DFT results

r2SCAN+rVV10 run on Ni3PtCo3(0001) surface (P63/m), slab thickness = 6.1 Å finished: electron work function = 5.10 eV
MS-PBEl run on MnSb2 (Pa-3), (111) surface, 11.2 Å film finished: electron work function = 4.43 eV
mBEEF run on TaCo (P63/mmc), (10-10) surface, 8.6 Å film finished: electron work function = 4.48 eV
GGA-PBEsol run on InAg2MgBa(100) surface (I-4m2), slab thickness = 9.0 Å finished: electron work function = 3.31 eV
HISS run on Al3Cu2CoZrSc2(010) surface (Amm2), slab thickness = 5.7 Å finished: electron work function = 3.12 eV
r²SCAN run on ZrNb3Al2C2 (P3m1), (11-20) surface, 4.7 Å film finished: electron work function = 3.64 eV
r²SCAN run on PdHfSi2(010) surface (Pmc21), slab thickness = 7.0 Å finished: electron work function = 3.42 eV
LDA run on rhombohedral trinickel diselenide(0001) surface, slab thickness = 19.0 Å finished: electron work function = 5.27 eV
GGA-PBEsol run on Bi2PdRuHf2(010) surface (I-42d), slab thickness = 9.0 Å finished: electron work function = 4.02 eV
HSEsol run on PtCo2Fe(110) surface (P4mm), slab thickness = 5.6 Å finished: electron work function = 4.79 eV
GGA-PBEsol run on CdPb4S5(100) surface (Immm), slab thickness = 6.1 Å finished: electron work function = 4.47 eV
HSE06 run on SrPdZnSn2 (P4/nmm), (100) surface, 4.5 Å film finished: electron work function = 3.92 eV